DFT results

EtOH adsorbed on aminated monoclinic HfO2(001), with 3.8 bridging NH2 and 3.8 bridging OH per nm², non-dissociative adsorption, θ = 0.95 nm⁻² by r2SCAN+rVV10 (remark: not checked against measurements; the surface is metastable, as it has a lower form) -> adsorption energy (negative if bound) -1.10 eV
CF2 adsorbed on amorphous SiO2 with 4.1 OH per nm², coverage 0.69 per nm², intact by HSE06-D3//r2SCAN+rVV10 (remark: the same calculation in r2SCAN+rVV10 missed its lab check; one small patch, and a learned potential made the glass; the surface is metastable, as it has a lower form; at best metastable, as a reacted form is lower in r2SCAN+rVV10) -> adsorption energy (negative if bound) -0.52 eV
HfCl4 adsorbed on Si(100)-(2×1), with one F on each dimer atom, coverage 0.85 per nm², intact by rev-vdW-DF2//r2SCAN+rVV10 (remark: not checked against measurements; at best metastable, as a reacted form is lower in r2SCAN+rVV10) -> adsorption energy (negative if bound) -0.44 eV
acetylacetone (enol) adsorbed on amorphous Al2O3 with 7.2 OH per nm², coverage 0.90 per nm², intact by RPBE-D3//r2SCAN+rVV10 (remark: not checked against measurements; one small patch, and a learned potential made the glass; the surface is metastable, as it has a lower form) -> adsorption energy (negative if bound) -1.24 eV